## CdPb2Zn2Se5 (R3m)
SevenNet-l3i5 (machine-learned potential) results
mean atomic volume: 30.6 A^3/atom

## ordered Cd0.6Zn0.4Se0.4Te0.6 (R3m), +0.75% (0001) biaxial strain
r2SCAN+D3(BJ) results
E(ε) − E(0): 0.931 meV atom⁻¹
⟨σ_∥⟩ (tension positive): 0.668 GPa

## ordered CaPd2Si0.5Ge0.5Sb (Amm2), at the lattice parameters of Ca2Pd4SiGeAs2
vdW-DF-cx results
density of states within about 0.2 eV of the Fermi energy: 0.409 states/eV per atom

## Ti4PAsBiSb (P2/m)
vdW-DF3-opt1 results
mean atomic volume: 18.8 A^3/atom